compound; symmetry; method; bulk modulus [GPa]
SrMgLa2; Fm-3m; MACE-MPA-0 (machine-learned potential); 21
CaBe2As2; P-3m1; PBEsol; 75
Al2Se3; Imm2; PET-OMAD-S (machine-learned potential); 29
ScAgSe2; C2/m; PET-OMat-S+D3(BJ) (machine-learned potential); 52
Cd2SnSiAs4; I-42m; PBEsol; 60
ordered BSi0.5Ge1.5P; C2; MACE-MPA-0 (machine-learned potential); 114
MgAl2GeN4; I-42m; PET-MAD-S 1.6 (machine-learned potential); 183
ordered Sn0.5Ge0.125Si0.375; R3m; PBEsol; 52